Calculated properties

According to DFT-PBE, a neutral N vacancy defect (next to 4 Si) in rhombohedral GeSi5N8 (R-3m, No. 166) (28-atom cell) has a mean outward shift of the defect site's first shell of neighbours of 0.035 Å and a largest shift of a host atom of 0.054 Å.
At the DFT-PBE level, a neutral Zr vacancy defect in tetragonal Ba2ZrSnO6 (P4/mmm, No. 123) (40-atom cell) shows a mean outward shift of the defect site's first shell of neighbours of 0.127 Å and a largest shift of a host atom of 0.172 Å.
At the DFT-PBEsol level, a neutral Al vacancy defect (site 3 of 3) in orthorhombic IrCoCu2Al4 (Cmm2, No. 35) (32-atom cell) shows a mean outward shift of the defect site's first shell of neighbours of -0.030 Å and a largest shift of a host atom of 0.098 Å.
According to DFT-PBE, a neutral Mg-on-Zn antisite in MgZnSn2O6 (R3) (40-atom cell) has a mean outward shift of the defect site's first shell of neighbours of -0.016 Å and a largest shift of a host atom of 0.032 Å.